{"compound": "NaLiNH", "space_group": "Pnma", "method": "r2SCAN", "mean atoms-in-molecules (AIM) charge on Na [e]": 0.82, "mean atoms-in-molecules (AIM) charge on Li [e]": 0.86, "mean atoms-in-molecules (AIM) charge on N [e]": -1.87, "mean atoms-in-molecules (AIM) charge on H [e]": 0.19}
{"compound": "BaPb₅Br₁₂", "space_group": "C2/m", "method": "r2SCAN+rVV10", "mean atoms-in-molecules (AIM) charge on Ba [e]": 1.55, "mean atoms-in-molecules (AIM) charge on Pb [e]": 1.20, "mean atoms-in-molecules (AIM) charge on Br [e]": -0.63}
{"compound": "KErP2S7", "space_group": "P21/c", "method": "r2SCAN", "mean atoms-in-molecules (AIM) charge on K [e]": 0.86, "mean atoms-in-molecules (AIM) charge on Er [e]": 2.00, "mean atoms-in-molecules (AIM) charge on P [e]": 1.65, "mean atoms-in-molecules (AIM) charge on S [e]": -0.88}
{"compound": "Sr3In2Sn2", "space_group": "Immm", "method": "r2SCAN", "mean atoms-in-molecules (AIM) charge on Sr [e]": 1.36, "mean atoms-in-molecules (AIM) charge on In [e]": -0.66, "mean atoms-in-molecules (AIM) charge on Sn [e]": -1.38}
{"compound": "V₂Pd₃", "space_group": "I4/mmm", "method": "r2SCAN", "mean atoms-in-molecules (AIM) charge on V [e]": 1.02, "mean atoms-in-molecules (AIM) charge on Pd [e]": -0.68}
{"compound": "SbICl₈", "space_group": "P4₁", "method": "r2SCAN+rVV10", "mean atoms-in-molecules (AIM) charge on Sb [e]": 2.34, "mean atoms-in-molecules (AIM) charge on I [e]": 1.20, "mean atoms-in-molecules (AIM) charge on Cl [e]": -0.44}
{"compound": "SrLaAgTe₂Se", "space_group": "Cmcm", "method": "r2SCAN+rVV10", "mean atoms-in-molecules (AIM) charge on Ag [e]": 0.05, "mean atoms-in-molecules (AIM) charge on Sr [e]": 1.52, "mean atoms-in-molecules (AIM) charge on La [e]": 1.75, "mean atoms-in-molecules (AIM) charge on Te [e]": -1.09, "mean atoms-in-molecules (AIM) charge on Se [e]": -1.14}
{"compound": "Y₂Ru₂Zn₃", "space_group": "C2/m", "method": "r2SCAN", "mean atoms-in-molecules (AIM) charge on Y [e]": 1.62, "mean atoms-in-molecules (AIM) charge on Ru [e]": -1.28, "mean atoms-in-molecules (AIM) charge on Zn [e]": -0.23}
{"compound": "Nb₂ZnC", "space_group": "P6₃/mmc", "method": "r2SCAN", "mean atoms-in-molecules (AIM) charge on Nb [e]": 1.27, "mean atoms-in-molecules (AIM) charge on Zn [e]": -0.64, "mean atoms-in-molecules (AIM) charge on C [e]": -1.90}
{"compound": "TmRh2Ge2", "space_group": "I4/mmm", "method": "r2SCAN", "mean atoms-in-molecules (AIM) charge on Tm [e]": 1.72, "mean atoms-in-molecules (AIM) charge on Rh [e]": -0.70, "mean atoms-in-molecules (AIM) charge on Ge [e]": -0.16}
{"compound": "PdRuTe₄", "space_group": "P2₁/c", "method": "r2SCAN", "mean atoms-in-molecules (AIM) charge on Pd [e]": -0.12, "mean atoms-in-molecules (AIM) charge on Ru [e]": -0.06, "mean atoms-in-molecules (AIM) charge on Te [e]": 0.04}
{"compound": "YPt₆Ga", "space_group": "P4/mmm", "method": "r2SCAN", "mean atoms-in-molecules (AIM) charge on Y [e]": 1.80, "mean atoms-in-molecules (AIM) charge on Pt [e]": -0.46, "mean atoms-in-molecules (AIM) charge on Ga [e]": 0.98}